Formula  Symmetry  Case  Method  Remark  Result
Pb3Zn2S5  C2/m  (010) facet, t_film = 6.1 Å  DFT (PBEsol)  -  ionization potential (IP) 4.98 eV
Mg4TiIn  Amm2  -  vdW-DF  doubtful: it includes the strain energy of another functional's geometry  Ti5In–Mg5In mixing energy (Amm2 endmembers as reference) 92.12 meV atom⁻¹